Computed values

CrCoO3 in R3c by PET-OMat-S (machine-learned potential) (remark: not the ground state) => cell volume per atom 9.4 Å³/atom
FeHfSr2O6 in Fm-3m by SevenNet-0 (machine-learned potential) => cell volume per atom 13.0 Å³/atom
Li4GeCO6 in C2, at 12 GPa by DFT-PBEsol => cell volume per atom 8.5 Å³/atom
Mo4W3 in R3m, +1.5% uniaxial strain along [0001] by PET-OMAD-S (machine-learned potential) => cell volume per atom 15.6 Å³/atom